{"compound": "ZnInGaO4", "space_group": "R3m", "system": "vanadium-for-indium substitution", "method": "DFT-r2SCAN", "net atomic charge of V from Bader analysis, defect charge state +2 [e]": 2.38, "net atomic charge of V from Bader analysis, defect charge state +1 [e]": 2.24, "net atomic charge of V from Bader analysis, defect charge state 0 [e]": 1.96}
{"compound": "low quartz (SiO2)", "system": "germanium-for-silicon substitution complexed with a carbon-for-silicon substitution, charge +1, C1 symmetry, atom: the defect's C, with 3 O as neighbours", "method": "DFT-r2SCAN", "highest local vibrational mode (LVM) frequency with only this atom allowed to move [cm⁻¹]": 1307, "Einstein-oscillator wavenumber ν̃_E for one atom vibrating along its second-stiffest axis in an otherwise rigid lattice [cm⁻¹]": 1267, "single-atom vibrational frequency in the softest direction with all other atoms frozen [cm⁻¹]": 647}